Computed values

r2SCAN+rVV10 gives isolated V atom on substrate-free single-layer h-BN with a 21.8° misorientation tilt boundary of pentagons and heptagons having homonuclear B-B bonds (at its adsorption site for approach from above) (remark: this method missed its lab check) a height above the mid-plane of the sheet of 1.95 angstrom.

HSE06+rVV10 on r2SCAN+rVV10 geometries gives an isolated Hf atom on unsupported graphene with a carbon divacancy (remark: the same calculation in r2SCAN+rVV10 missed its lab check) a binding strength at the deepest site, measured from the isolated atom (positive if bound) of 8.76 eV, a transition-state energy for penetration relative to the free atom of -6.65 eV, a most favorable site energy, adatom on the perfect sheet as reference of -7.14 eV and an energy of the penetration transition state referenced to the adatom on the pristine sheet of -5.03 eV.